formula, system, functional, remark, result
a free-standing (110) film of 8 cation layers cut from polar orthorhombic (Pca21) HfO2, "polar axis c, with 1 × (O replaced by NH) on each face per 36 Å² cell", HSE06 on r2SCAN+rVV10 geometries, not checked against measurements, "E_surf (mean of both faces, relative to the crystal and free NH3 and H2O at 0 K) 2.13 J/m^2; E − E_ref (ref.: bulk monoclinic P21/c with isolated NH₃ and H₂O at 0 K) 677.9 meV per cation; total energy of the corresponding bulk phase relative to the bulk m-phase (P21/c) 72.4 meV per cation; ΔE_rxn of the bare slab with NH₃, evolving H₂O, per O exchanged for NH (negative if exothermic) 1.052 eV"
isolated slab with 6 metal-atom layers built from bulk P21/c ZrO₂ in the (001) orientation, 2 NH₃ adsorbed on each surface per 27 Å² cell, r2SCAN on r2SCAN+rVV10 geometries, not checked against measurements, "E_surf (mean of both faces, relative to the crystal and free NH3 at 0 K) 0.41 J/m^2; relative energy (references: bulk monoclinic P21/c and free NH₃, 0 K) 115.0 meV per cation; ΔE_ads per NH₃ vs. the bare slab (exothermic if negative) -0.979 eV"
vacuum-separated Hf₀.₅Zr₀.₅O₂ (010) slab containing 6 cation planes and constructed from the antipolar orthorhombic structure (space group Pbca), "-1.5% equibiaxial strain, adsorbate-free, plane-by-plane Hf/Zr alternation, hkl relative to a 10.0 × 5.2 × 5.1 Å cell", LDA on r2SCAN+rVV10 geometries, not checked against measurements, "E_surf (mean of both faces, relative to the equally strained crystal) 2.05 J/m^2; ΔE vs. unstrained bulk m-phase (P21/c) 549.9 meV per cation; bulk energy change from the unstrained monoclinic (P21/c) phase to the parent crystal at the slab's strain 24.5 meV per cation; magnitude of the vacuum-level offset between the two faces 0.19 eV"